First-principles data

orthorhombic ZrGeSi (Cmcm) (spin-orbit: if heavy) was studied in isotropic Eliashberg theory in r²SCAN, where its r2SCAN-based isotropic Migdal–Eliashberg critical temperature corrected for spin-orbit interaction where applicable equals 0.0 K.
Within isotropic Eliashberg theory in r²SCAN, hexagonal LaPd2Ga3 (P6/mmm) is found to have a r2SCAN-based isotropic Migdal–Eliashberg critical temperature corrected for spin-orbit interaction where applicable of 1.2 K.
Within isotropic Eliashberg theory in r²SCAN, tetragonal Mg2ZrIn3 (P4/mmm) (spin-orbit: if heavy) is found to have a r2SCAN-based isotropic Migdal–Eliashberg critical temperature corrected for spin-orbit interaction where applicable of 2.1 K.
orthorhombic RhAs (Pnma) was studied in isotropic Eliashberg theory in r²SCAN, where its r2SCAN-based isotropic Migdal–Eliashberg critical temperature corrected for spin-orbit interaction where applicable equals 0.5 K.